Computed values

compound  symmetry  system  theory  remark  result  experiment
AlInSc  -  thin film exposing the (11-20) face, thickness t ≈ 14 Å  N12  -  mean density of states in a window of roughly ±0.2 eV centred on E_F 0.542 states/eV per atom  -
orthorhombic VGdO3  -  -  PET-OMat-S (machine-learned potential)  not the ground state; without LO-TO splitting  highest phonon wavenumber at q = 0 (without LO–TO splitting) 655 1/cm  -
hexagonal InTi4C2P  P-6m2  (11-20) surface plane, 6.2 Å thick  r2SCAN+SOC  doubtful: it includes the strain energy of another functional's geometry  surface energy per unit area 2.27 J m⁻²  -
tetragonal HgNaRb2F6  I4/m  -  PET-MAD-S 1.6 (machine-learned potential)  -  frequency of the lowest Γ-point optical mode (negative values denote imaginary frequencies) 15.83 1/cm  -
GaPt2Mg4Ge  -  thin film exposing the (11-20) face, thickness ≈ 11 Å, indices referred to the ordered cell  PBEsol  doubtful  mean density of states in a window of roughly ±0.2 eV centred on E_F 0.399 states/eV per atom  -
In2Al2NP3  Pmm2  C substituting for P (site 1 of 2), 1 in 12  HSE06  doubtful: it includes the strain energy of another functional's geometry  substitutional energy 2.88 eV  -
FeRh2Al8  Immm  (001) surface, 5.3 Å film  PBEsol  not the ground state  mean density of states in a window of roughly ±0.2 eV centred on E_F 0.387 states/eV per atom; largest atomic spin magnetic moment 0.505 μB  -
bridgmanite (MgSiO3)  Pnma  As substituting for Mg, 1 in 8  r2SCAN  -  calculated maximum gap around the Fermi energy 2.569 eV; calculated HOMO-LUMO gap 1.653 eV  undoped MgSiO3 (enstatite, Pbca): band gap 8.8 eV (300 K, normal-incidence specular reflectance)
Mg5ZnIn2  C2/m  -  PBEsol  -  mean density of states in a window of roughly ±0.4 eV centred on E_F 0.379 states/eV per atom  -
hexagonal RbSe  P-62m  -  PBE0  -  calculated band-gap energy 2.63 eV  -
monoclinic PtSnS2Se2  Cm  -  r2SCAN+D3(BJ)-ATM+SOC  doubtful: it includes the strain energy of another functional's geometry  formation energy -0.49 eV per atom  -
tetragonal Cu2CoRu  P4/mmm  (110) surface plane, 3.5 Å thick  r2SCAN  -  mean density of states in a window of roughly ±0.2 eV centred on E_F 0.538 states/eV per atom; DOS spin polarization near E_F -37.07 %; largest atomic spin magnetic moment 2.087 μB  -
monoclinic Cu2SbPS6  Cm  -  HSE06  -  cell volume per atom 24.2 Å^3/atom  -
orthorhombic ordered AgTe0.5S0.5  Cmc21  (100) surface plane, 8.9 Å thick  SG4  doubtful: it includes the strain energy of another functional's geometry  surface energy per unit area 0.23 J m⁻²  -
monoclinic CoSc2SiGe  C2/m  (010) surface plane, 5.9 Å thick  LDA  doubtful: it includes the strain energy of another functional's geometry  surface energy per unit area 2.23 J m⁻²  -
triclinic ordered Ga0.5Al0.5As0.5Sb0.5  P1  neutral arsenic vacancy (VAs) (site 2 of 3), 36-atom host supercell, chemical potentials taken from the elemental phases  vdW-DF2  doubtful: it includes the strain energy of another functional's geometry  E_f 2.56 eV  -